Crystal & Symmetry & Theory & Bulk modulus B [GPa] \\
\hline
RhSn & P63/mmc & PBEsol & 151 \\